{"compound": "Bi2K4Zn", "space_group": "C2221", "method": "r²SCAN+rVV10", "distance to the next valence band [eV]": 0.03}
{"compound": "CaF8Zn3", "space_group": "Cm", "method": "DFT-r2SCAN", "distance to the next valence band [eV]": 0.04}
{"compound": "InLa3S6", "space_group": "P21212", "method": "DFT-r2SCAN", "distance to the next valence band [eV]": 0.00}
{"compound": "Al3Ba5F19", "space_group": "I4/m", "method": "DFT-r2SCAN", "distance to the next valence band [eV]": 0.00}